Crystal  Space group  System  Theory  Remark  Result
rhombohedral LAO  -  Br diffusing interstitially, path: the lowest for long-range travel, charge +1  hybrid DFT (HSE06)  rough, as the host's stress is far from linear; a rival form or path lies close; an unconfirmed saddle; depends on the cell's size; not checked against measurements  lowest principal value of the elastic dipole difference, saddle point minus orientation-averaged ground state (positive = expansive) -13.0 eV; second-largest eigenvalue of the migration dipole tensor P_sad − ⟨P_gs⟩, ground state averaged over its orientations, positive sign for dilation -5.4 eV; highest principal value of the activation elastic dipole tensor (saddle point minus orientation-averaged ground state, positive for expansion) 18.0 eV
H/Si(110) at a coverage of one H on every top-layer Si atom  -  etch step Br2(g) → Br (held as an anion, near the surface but with no covalent bond to it) + Br (on a further Si and its neighbour Si), with the surface's Si-Si parted (the first reaction of Br2 near the Si-Si chain bond of (*Si)(*SiH)2SiBr), A_cell = 1.25 nm²  HSE06-D3(BJ)//r2SCAN+rVV10 with a CCSD(T) cluster correction  r2SCAN+rVV10 missed its lab check on barriers; a lower path may exist; another bond may react more easily  ΔE‡ relative to the adsorbed reactants 1.21 eV; energy of the transition state with respect to the infinitely separated reactants 0.87 eV; backward barrier 0.45 eV; overall forward barrier (maximum energy rise between any two states in reaction order) 1.21 eV
dissociation of adsorbed SiHCl3 into adsorbed SiCl3 and adsorbed H on the Si-terminated (011) surface of PtSi (b < a < c setting) precovered with 6.3 Cl per nm²  -  slab cell with a surface area of 1.58 nm²  harmonic transition-state theory on RPBE//rev-vdW-DF2  the surface itself rearranges; may be too fast, as any rise to the separated fragments isn't counted  log₁₀ of the reaction probability per gas-surface collision at 300 °C, without blocking by the layer -27.7
amorphous 1:4:1 indium-gallium-zinc oxide  -  O atom (bonded to 1 In and 3 Ga; 3.19 Å from the defect) at interstitial H (charge +1; as a hydroxyl; nearest metals Ga at 2.4 Å, In at 2.8 Å, Ga at 2.8 Å, Ga at 3.0 Å and In at 3.1 Å)  LAK on r2SCAN geometries  such values missed their lab check; a learned potential made the glass  ¹⁷O quadrupolar coupling constant C_Q 2.44 MHz
alpha-aluminum oxide  R-3c, No. 167  S(O) defect, charge +1, spin 1/2, about C2 symmetry, nucleus: O with 4 Al at 1.87 to 2.07 Å, 2.69 Å from the atom with the most spin, mean of 2 alike  hybrid DFT (HSE06)  this charge is never the stable one  net p-electron spin within the atom's projector augmented-wave sphere 0.070 electrons
Al  Fm-3m  Pd on Al's site at the 1/2⟨110⟩ 60° dislocation, Burgers vector 1/2⟨110⟩, line along ⟨110⟩, glide plane (111), one defect per 8.5 Å of line  DFT-PBEsol  -  d_NN(Pd) at the dislocation core 2.65 Å; Löwdin charge on Pd at the dislocation core 0.50 e; separation between the most favourable binding site and the centre of the dislocation core 2.8 Å; ΔV/V (Voronoi) of its most favorable site in the clean core -2.3 %
the reaction SiCl3OCH(CH3)2* → CH3CH(CH3)O* + SiCl3* on Si/Ti-terminated C54-TiSi2(131) (axes a < b < c)  -  -  harmonic transition-state theory on RPBE//rev-vdW-DF2  the path may rise further; a lower path, on which other bonds change too, may exist; only an estimate, as no saddle converged; further bonds break past the saddle  log10 of the reverse rate constant in s⁻¹ at 300 °C, per site at unit coverages -14.0; log10 of the reactive sticking coefficient at 300 °C -17.5
α-PdCl2(110)  -  reaction Pd* + DME(g) → Pd(DME)* (DME = 1,2-dimethoxyethane) at a top Pd atom (originally bonded to 4 Cl), 1.55 nm² cell  HSE06-D3(BJ)//r2SCAN+rVV10  not checked against measurements; a state may be metastable  ΔE_rxn for the ligand-uptake step 0.40 eV
Si–C bond cleavage by HF in the low-k organosilicate cluster model Si(OH)3-CH3 in aqueous solution  -  6 further explicit waters, etchant at 1 mol/L, a second alternative to the lowest path found, dissociative path  PBE0-D3(BJ)/SMD//B3LYP-D4  this method missed its lab check; rough, as a constrained structure stands in for a saddle  overall free-energy barrier ΔG‡ (25 °C, largest climb from the reactants or any earlier minimum) 171.6 kJ/mol
Mo(PF3)6* → Mo(PF3)5* + PF3* on CO/Mo(110) (CO precoverage = 8.0 nm⁻²)  -  slab cell with a surface area of 1.75 nm²  harmonic transition-state theory on r2SCAN+rVV10//rev-vdW-DF2  the same calculation in rev-vdW-DF2 missed its lab check on clean surfaces' barriers; may be too fast, as any rise to the separated fragments isn't counted  lg(k_fwd/s⁻¹) at 200 °C -4.3; lg(k_fwd/s⁻¹) at 300 °C -1.2; lg(k_fwd/s⁻¹) at 400 °C 1.1; log₁₀ of the reaction probability per gas-surface collision at 300 °C, without blocking by the layer -12.9
La2O3(0001) (hexagonal, hydroxylated, 10.0 OH/nm²)  -  C atom (in C2H5Zn; bonded to 3 H and C) of the adsorbed product of the step O-H* + ZnEt2 → O-ZnEt* + C2H6, adsorbed at an areal density of 0.83/nm²  PBEsol ΔSCF on r2SCAN+rVV10 geometries  its lab check passed, but had no case like this; one of several forms of this termination; the surface is metastable, as it has a lower form; the product may have lower forms; a little less sure, as it converged slowly  C 1s BE (vs. E_vac of the adsorbate-free surface, one-point calibration to experiment) 288.68 eV
the second transition state in the aqueous oxidation of the Si-Si bond of Si(OH)3-Si(SiH3)(GeH3)2 (a cluster model of SiGe) by peracetic acid  -  3 further explicit waters, etchant at 1 mol/L, multistep oxidation; at this point: H transfer  ωB97M-V/SMD//B3LYP-D4  -  Si-Si WBO (bond to leaving group) 0.81; IAO charge on the central Si atom 1.54 e; IAO atomic charge on the departing Si atom -0.16 e
amorphous 1:2:1 indium-gallium-zinc oxide  -  Zn atom (bonded to 5 O at 1.93 to 2.48 Å), no defects, quench #6  DFT (r2SCAN)  such values missed their lab check; a learned potential made the glass  ⁶⁷Zn quadrupolar coupling constant C_Q -14.2 MHz; η (EFG) 0.53
α-cristobalite SiO2(101) with 4.9 single silanols per nm²  -  reaction O-Sb(OEt)2* + Sb(SiMe3)3 → O-Sb(OEt)(Sb(SiMe3)2)* + SiMe3(OEt) (ligand swap with a co-reactant; following O-H* + Sb(OEt)3 → O-Sb(OEt)2* + EtOH; the grafted Sb is bonded to one O of the surface), 1.63 nm² cell  RPBE//r2SCAN+rVV10  not checked against measurements  forward reaction barrier from the adsorbed state 1.52 eV; E_TS − E(separated reactants) 2.19 eV; activation energy of the reverse reaction starting from the adsorbed products 0.92 eV
Al3Sc  Pm-3m  L12 structure, in shear on (001) along [110], other stresses relaxed  DFT (r2SCAN)  -  lowest vibrational frequency of a small supercell strained 14% in shear (rigid translations removed, imaginary shown as negative) 3.09 THz; lowest vibrational frequency of a small supercell strained 21% in shear (rigid translations removed, imaginary shown as negative) 0.41 THz
monoclinic gallium(III) oxide  -  nearest-neighbor Ca(Ga)–In(Ga) pair, charge 0, spin 1/2, on the Ga site with 6 O at a mean 2.00 Å and the Ga site with 6 O at a mean 2.00 Å, about C1 symmetry, nucleus: In with 6 O at 2.08 to 2.21 Å, part of the defect, 5.03 Å from the atom with the most spin  DD-PBE0 on HSE06 geometries  -  indium-115 quadrupole coupling constant eQV_zz/h 138 MHz; Voronoi spin population of the atom 0.000 electrons
the aqueous oxidation of the Ge-Si bond of Ge(SiH3)2(OH)-SiH3 (a cluster model of SiGe) by H2O2  -  3 further explicit waters, etchant at 1 mol/L, multistep oxidation  LC-ωPBE-D3(BJ)/SMD//B3LYP-D4  this method missed its lab check; ωB97M-V's barriers for Ge and SiGe are far above those from measured etch rates  overall free-energy barrier ΔG‡ (25 °C, largest climb from the reactants or any earlier minimum) 119.3 kJ/mol; log10 of the Eyring rate constant per bond (s⁻¹) at 25 °C and 1 M etchant -8.1
TaTiN2  I41/amd, No. 141  In(Ta) defect, chemically ordered alloy  RPBE on r2SCAN geometries  not checked against measurements  In impurity formation energy, referenced to bulk In and bulk Ta 3.99 eV
gaseous TaMe3  -  name: trimethyltantalum  binary-encounter-Bethe (BEB) theory on G0W0 levels//ωB97X-D3(BJ)  not checked against measurements; a ground state's spin is unsure; spin-contaminated  electron-impact total ionization cross section (TICS) at 50 eV 16.9 Å²; electron-impact total ionization cross section (TICS) at 70 eV 17.2 Å²; electron-impact total ionization cross section (TICS) at 100 eV 16.2 Å²; electron-impact total ionization cross section (TICS) at 200 eV 12.4 Å²; electron-impact total ionization cross section (TICS) at 500 eV 7.07 Å²; electron-impact total ionization cross section (TICS) at 1000 eV 4.24 Å²
the gas-phase abstraction Al(C2H5)3 + O → Al(C2H4)(C2H5)2 + OH  -  -  transition-state theory with Eckart tunneling on ωB97M-V//ωB97X-D3(BJ)  in ωB97M-V at 300 °C it's limited by collisions, so only an upper bound; overstated, as the saddle lies below the reactants; the pair may be trapped as a complex  decadic logarithm of the reaction rate constant in cm³ per molecule per second at 100 °C in the high-pressure limit -9.2; decadic logarithm of the reaction rate constant in cm³ per molecule per second at 200 °C in the high-pressure limit -9.2; decadic logarithm of the reaction rate constant in cm³ per molecule per second at 300 °C in the high-pressure limit -9.1; decadic logarithm of the reaction rate constant in cm³ per molecule per second at 400 °C in the high-pressure limit -9.1
the gas-phase ion-pair formation e⁻ + Co(CO)2(NO)(SMe2) → Co(CO)(NO)(SMe2)⁻ + CO⁺ + e⁻  -  -  B2GP-PLYP-D3(BJ)//ωB97X-D3(BJ)  not checked against measurements  thermochemical onset at 0 K 15.01 eV
In-Ga-O in the amorphous phase (In:Ga at. ratio 1:5)  -  O atom (bonded to 3 Ga at 1.81 to 1.93 Å), no defects, quench #5  DFT (r2SCAN)  such values missed their lab check; a learned potential made the glass  ¹⁷O quadrupolar coupling constant C_Q 3.94 MHz; η (EFG) 0.62
Ga-Zn-O in the amorphous phase (Ga:Zn at. ratio 1:1)  -  Zn atom (neighbours O at 1.93, 1.98, 2.05 and 2.12 Å; nearest metal Zn at 2.60 Å; 4.77 Å from the defect) at an O vacancy holding one H (charge 0; as H on metal; the missing O was bonded to 1 Ga and 2 Zn; nearest metals Ga at 1.7 Å, Zn at 2.0 Å, Zn at 2.1 Å, Ga at 2.9 Å and Zn at 3.3 Å)  DFT (r2SCAN)  not checked against measurements; a learned potential made the glass; it may ionize in a larger cell; the isotropic part lacks core polarization; this form is never the stable one in HSE06  isotropic HFCC of ⁶⁷Zn 23.7 MHz; smallest-magnitude principal value of the ⁶⁷Zn hyperfine tensor 23.3 MHz; zinc-67 principal hyperfine parameter A of intermediate magnitude 23.5 MHz; largest-magnitude principal component of the zinc-67 hyperfine interaction 24.3 MHz
unmodified GaN (10-10) surface  -  ordered monolayer of the sulfonic acid C6H6O3S (R-SO3H → RSO3* + H*, R = phenyl, H* on a surface anion), molecular coverage 3.04 nm⁻², 1 per periodic cell  r2SCAN+rVV10 on rev-vdW-DF2 geometries  not checked against measurements  per-molecule reaction energy ΔE_r (from the uncoated surface and gaseous reactant, ΔE_r < 0 favorable) -4.38 eV